First-principles data

VFe4Pt [F-43m]
functional: DFT-r2SCAN
ε2 at 0.5 eV excluding the intraband (Drude) term: 40
ε2 at 0.75 eV excluding the intraband (Drude) term: 56
ε2 at 1 eV excluding the intraband (Drude) term: 76
ε2 at 1.25 eV excluding the intraband (Drude) term: 41
ε2 at 1.5 eV excluding the intraband (Drude) term: 34
ε2 at 2 eV excluding the intraband (Drude) term: 24

UCe2As2N2 [C2/m, No. 12]
functional: DFT-r2SCAN
electric field gradient Vzz at As: 3.97 ×10²¹ V/m²
quadrupole asymmetry parameter for arsenic: 0.13
modulus of the arsenic nuclear quadrupole coupling e²Qq/h: 29.8 MHz
highest nuclear quadrupole resonance frequency of arsenic: 15.0 MHz
electric field gradient Vzz at N: -0.86 ×10²¹ V/m²
quadrupole asymmetry parameter for nitrogen: 0.42

SnAu2BaSeS3 [P1, No. 1]
functional: DFT-HSE06
computed smallest direct gap: 1.73 eV
computed band gap in the presence of spin-orbit coupling: 1.42 eV
computed Eg^dir (with SOC): 1.69 eV

Ni9VGe2 [P4/mmm, No. 123]
functional: DFT-r2SCAN
worst-axis ρ0λ: 50.5 ×10⁻¹⁶ Ω m²

C6H4CuNO2 [Fdd2, No. 43]
functional: r²SCAN+rVV10
ΔE(VB1–VB2): 0.00 eV

InNiNd [P-62m, No. 189]
functional: DFT-r2SCAN
remark: metallic, and in good metals electrons carry most of the heat
Pugh ratio (K/G): 3.05
speed of sound (longitudinal): 3.84 km/s
vt: 1.83 km/s
mean sound velocity vm: 2.06 km/s
Debye temperature (ΘD): 221 K
minimum lattice contribution to the thermal conductivity: 0.54 W m⁻¹ K⁻¹

AlSr3N3 [P63/m, No. 176]
functional: r²SCAN shifted to the HSE06 gap
long-wavelength refractive index: 2.35
ε∞: 5.51
n at 589 nm: 2.64
zero-frequency electronic birefringence Δn(0): 0.269
birefringence value (Δn) at λ = 589 nm: 0.424
lowest photon energy with direct absorption coefficient α_dir ≥ 1 μm⁻¹: 1.77 eV

AcCaLiSe3 [P21/m, No. 11]
functional: r²SCAN+rVV10
ΔHf: -2.09 eV atom⁻¹